DFT results

According to r2SCAN+rVV10, a surface Ir atom (bonded to 9 Ir, and to Cl of the adsorbate; 1.2 Å below the adsorbate-free surface's top heavy atom; one of 3 alike) beside reacted TaCl5 (split into Cl4Ta (on Ir and O) and Cl (on Ir)) on Ir(111), with a quarter layer of O in fcc hollows (2×2) (coverage 0.98 per nm²) (remark: other products may be lower) has a smallest bond length d(Ir–Ir) of 2.69 Å, a length of the longest iridium–iridium bond of 2.74 Å and an iridium–chlorine bond distance to the adsorbate of 2.37 Å.